Calculated properties

When a neutral hydrogen interstitial in Al2Ni (P-3m1, #164) (27-atom simulation cell, Ni-rich chemical potentials) is calculated with r2SCAN meta-GGA (remark: doubtful: it includes the strain energy of another functional's geometry), the formation energy is 0.35 eV. When Hf3Nb5C2N6 (Amm2, #38) is calculated with r2SCAN meta-GGA (remark: doubtful: the cell and its end members may not have kept one structure), the energy of mixing from Hf3Nb5N8 and Hf3Nb5C8 in the Amm2 structure is -22.13 meV/atom. We ran r2SCAN0 on a neutral nitrogen-site vacancy (next to 4 In) in InAlN2 (P3m1, #156) (32-atom supercell) (remark: doubtful) and found that its net spin moment of the cell is 0.500 μB and its largest spin moment on one atom is 0.067 μB. We ran revTPSS on a neutral B vacancy in RuB2 (Pmmn) (24-atom cell) and found that its density of states within about 0.4 eV of the Fermi level is 0.212 states/eV per atom. When the (11-20) surface plane of KLuS2 (R-3m, #166) (6.0 Å thick) is calculated with HSE06@PBE, the electron affinity is 1.95 eV. We ran GGA-PBEsol on phosphorus replacing tellurium (site 3 of 3) in Mg2Zn2SeTe3 (Pm, #6) ((001) biaxial strain ε = +2% ({0001} in hexagonal indices), substitution fraction 1/12) and found that its substitution energy is 1.66 eV. When a neutral Se-on-S antisite in a sheet of WSSe (under -1% of biaxial strain in its plane, 36-atom cell) is calculated with GGA-PBE (remark: doubtful), the electron affinity is 3.29 eV. We ran WC on the (10-10) surface plane of CoZn (P63/mmc, #194) (4.5 Å thick) and found that its work function is 4.50 eV. When a neutral As interstitial in LaOs4As12 (Im-3) (34-atom cell) is calculated with rev-vdW-DF2, the density of states within about 0.4 eV of the Fermi level is 0.102 states/eV per atom. When Al5PAs4 (R3m, #160) is calculated with GGA-PBE, the volume is 23.0 Å³ per atom. When the (10-10) surface plane of PtAu (R-3m, #166) (4.9 Å thick) is calculated with GGA-PBEsol, the work function is 5.78 eV. We ran PBEsol+D3 on Sb substituting for Sn in KRbSn2O3 (R-3m) (1 in 8) (remark: doubtful) and found that its net spin moment of the cell is 0.376 μB and its largest spin moment on one atom is 0.128 μB.